Calculated properties

With r2SCAN with HSE06 band edges, we obtain for V on SiGe(110) (remark: this method failed a lab check: a barrier's change between two nitrides or other such compounds on Si or Ge) a barrier height ΦBn of 0.672 eV and a barrier height ΦBp of 0.363 eV.
Calculations on Cmcm YGe3(001) on P63/mmc InSe(0001) with r2SCAN+rVV10 with HSE06 band edges (remark: this method failed a lab check: a barrier's change between two metals on one substrate) yield a barrier height ΦBn of -0.243 eV and a barrier height ΦBp of 1.37 eV.
Calculations on Fm-3m Al(110) on Cmce KO(111) with r2SCAN+rVV10 with HSE06 band edges (remark: this method failed a lab check: a barrier's change between two metals on one substrate) yield a barrier height ΦBn of 3.26 eV and a barrier height ΦBp of 0.981 eV.
Calculations on single-layer ZrSe2 contacted by As(01-12) with r2SCAN+rVV10 with HSE06 band edges (remark: this method failed a lab check: a barrier's change between two contacts, against spectra) yield a barrier height ΦBn of 0.236 eV and a barrier height ΦBp of 0.806 eV.
With r2SCAN+rVV10 with HSE06 band edges, we obtain for hexagonal Pd2Si(11-21)/trigonal GaPO4(10-10) (remark: this method failed a lab check: a barrier's change between two metals on one substrate) a barrier height ΦBn of 0.802 eV and a barrier height ΦBp of 5.91 eV.
With r2SCAN+rVV10 with HSE06 band edges, we obtain for monoclinic TaSe3(001)/monoclinic HfO2(10-1) (remark: this method failed a lab check: a barrier's change between two metals on one substrate) a barrier height ΦBn of 3.35 eV and a barrier height ΦBp of 2.31 eV.
Calculations on TiSi2(010) [Cmcm]/orthorhombic Mg2SiO4(100) with r2SCAN+rVV10 with HSE06 band edges (remark: this method failed a lab check: a barrier's change between two metals on one substrate) yield a barrier height ΦBn of 2.53 eV and a barrier height ΦBp of 4.25 eV.
With r2SCAN+rVV10 with HSE06 band edges, we obtain for cubic ZrRu(100)/triclinic HfZrO4(001) [baddeleyite (001)] (remark: this method failed a lab check: a barrier's change between two metals on one substrate) a barrier height ΦBn of 0.749 eV and a barrier height ΦBp of 4.62 eV.
Calculations on tetragonal TiAl3(001)/tetragonal BaTiO3(110) with r2SCAN+rVV10 with HSE06 band edges (remark: this method failed a lab check: a barrier's change between two metals on one substrate) yield a barrier height ΦBn of 0.0496 eV and a barrier height ΦBp of 3.23 eV.
With r2SCAN with HSE06 band edges, we obtain for an YAs/InGaAs2(110) Schottky junction (remark: this method failed a lab check: a barrier's change between two contacts on one III–V crystal; this method failed a lab check: a barrier's change between two nitrides or other such compounds on Si or Ge) a barrier height ΦBn of 0.147 eV and a barrier height ΦBp of 0.372 eV.
Calculations on ZrO2(100) (polar orthorhombic hafnia type) covered by Ga(010) with r2SCAN+rVV10 with HSE06 band edges yield a barrier height ΦBn of 1.16 eV.
Calculations on an Au/Si(110) Schottky junction with r2SCAN with HSE06 band edges (remark: this method failed a lab check: a barrier's change between two contacts on one III–V crystal; this method failed a lab check: a barrier's change between two nitrides or other such compounds on Si or Ge) yield a barrier height ΦBn of 0.722 eV and a barrier height ΦBp of 0.397 eV. Measurements on Au on Si find a Schottky barrier for electrons of 0.8 eV ((100) face, n-type) and a Schottky barrier for holes of 0.34 eV (p-type, typical value).
Calculations on a WGe2/Cd2SeTe(001) Schottky junction with r2SCAN with HSE06 band edges (remark: this method failed a lab check: a barrier's change between two contacts on one III–V crystal; this method failed a lab check: a barrier's change between two nitrides or other such compounds on Si or Ge) yield a barrier height ΦBn of -0.112 eV and a barrier height ΦBp of 1.21 eV.
With r2SCAN with HSE06 band edges, we obtain for a Ta/InAlAs2(001) Schottky junction (remark: this method failed a lab check: a barrier's change between two contacts on one III–V crystal; this method failed a lab check: a barrier's change between two nitrides or other such compounds on Si or Ge) a barrier height ΦBn of 0.512 eV and a barrier height ΦBp of 0.848 eV.
Calculations on tetragonal WSi2(001)/tetragonal MgF2(100) with r2SCAN+rVV10 with HSE06 band edges (remark: this method failed a lab check: a barrier's change between two metals on one substrate) yield a barrier height ΦBn of 2.55 eV and a barrier height ΦBp of 7.08 eV.
Calculations on I4/mmm NbGa3(112) on F-43m ZnS(110), fit 2 with r2SCAN+rVV10 with HSE06 band edges (remark: this method failed a lab check: a barrier's change between two metals on one substrate) yield a barrier height ΦBn of 1.35 eV and a barrier height ΦBp of 2.05 eV.
With r2SCAN+rVV10 with HSE06 band edges, we obtain for single-layer SnS2 contacted by RhTe2 (remark: this method failed a lab check: a barrier's change between two contacts, against spectra) a barrier height ΦBn of 0.300 eV and a barrier height ΦBp of 2.16 eV.
Calculations on bcc Cr(110)/orthorhombic LaYO3(100) with r2SCAN+rVV10 with HSE06 band edges (remark: this method failed a lab check: a barrier's change between two metals on one substrate) yield a barrier height ΦBn of 1.86 eV and a barrier height ΦBp of 4.49 eV.
Calculations on a Sr/AlP(001) Schottky junction with r2SCAN with HSE06 band edges (remark: this method failed a lab check: a barrier's change between two contacts on one III–V crystal; this method failed a lab check: a barrier's change between two nitrides or other such compounds on Si or Ge) yield a barrier height ΦBn of 0.310 eV and a barrier height ΦBp of 1.95 eV.
Calculations on Fm-3m Co2MnSi(110) on Pnma CaSnO3(100) with r2SCAN+rVV10 with HSE06 band edges (remark: this method failed a lab check: a barrier's change between two metals on one substrate) yield a barrier height ΦBn of 0.205 eV and a barrier height ΦBp of 4.00 eV.
With r2SCAN+rVV10 with HSE06 band edges, we obtain for rhombohedral trifluoride-structured AlF3(10−10) covered by Bi(0001) a barrier height ΦBn of 2.04 eV.
Calculations on cubic Ca(110)/cubic RuGe(110) with r2SCAN+rVV10 with HSE06 band edges (remark: this method failed a lab check: a barrier's change between two metals on one substrate) yield a barrier height ΦBn of 0.370 eV and a barrier height ΦBp of 0.180 eV.
Calculations on single-layer PtTe2 contacted by Ti(0001) with r2SCAN+rVV10 with HSE06 band edges (remark: the sheet didn't stay whole; this method failed a lab check: a barrier's change between two contacts, against spectra) yield a barrier height ΦBn of 1.04 eV and a barrier height ΦBp of -0.389 eV.
With r2SCAN+rVV10 with HSE06 band edges, we obtain for tetragonal YSi2(103)/tetragonal LaCuOSe(101), lattice match 2 (remark: this method failed a lab check: a barrier's change between two metals on one substrate) a barrier height ΦBn of 1.62 eV and a barrier height ΦBp of 1.00 eV.
Calculations on cubic HfN(100)/monoclinic HfZrO4(001) [ferroelectric hafnia (100)] with r2SCAN+rVV10 with HSE06 band edges (remark: this method failed a lab check: a barrier's change between two metals on one substrate) yield a barrier height ΦBn of 1.03 eV and a barrier height ΦBp of 4.69 eV.
With r2SCAN+rVV10 with HSE06 band edges, we obtain for P63/mmc Cd(0001) on Pnma SrZnO2(001) (remark: this method failed a lab check: a barrier's change between two metals on one substrate) a barrier height ΦBn of 0.526 eV and a barrier height ΦBp of 3.33 eV.
Calculations on hexagonal Hf(0001)/cubic LaAlO3(110) with r2SCAN+rVV10 with HSE06 band edges (remark: this method failed a lab check: a barrier's change between two metals on one substrate) yield a barrier height ΦBn of 0.316 eV and a barrier height ΦBp of 4.55 eV.
With r2SCAN+rVV10 with HSE06 band edges, we obtain for P6/mmm TaB2(0001) on Pc Ag2ZnSiS4(010), fit 2 (remark: this method failed a lab check: a barrier's change between two metals on one substrate) a barrier height ΦBn of 1.21 eV and a barrier height ΦBp of 1.77 eV.
Calculations on Fd-3m TiW(100) [bcc (100)] on I4/mmm Ca4Sb2O(001) with r2SCAN+rVV10 with HSE06 band edges (remark: this method failed a lab check: a barrier's change between two metals on one substrate) yield a barrier height ΦBn of -0.138 eV and a barrier height ΦBp of 1.50 eV.
Calculations on Al2O3(0001) (corundum type) covered by Cu(111) with r2SCAN+rVV10 with HSE06 band edges yield a barrier height ΦBn of 5.09 eV. Experimentally, Cu on Al2O3 (amorphous) has a Schottky barrier for electrons of 3.6 eV (ALD film on (100) Si, not crystallized, internal photoemission).
With r2SCAN+rVV10 with HSE06 band edges, we obtain for cubic AcH2(111)/hexagonal CdSe(10-10) (remark: this method failed a lab check: a barrier's change between two metals on one substrate) a barrier height ΦBn of -0.315 eV and a barrier height ΦBp of 1.77 eV.
Calculations on face-centered cubic Ag(110)/monoclinic Te2O5(001), lattice match 3 with r2SCAN+rVV10 with HSE06 band edges (remark: this method failed a lab check: a barrier's change between two metals on one substrate) yield a barrier height ΦBn of 0.265 eV and a barrier height ΦBp of 3.07 eV.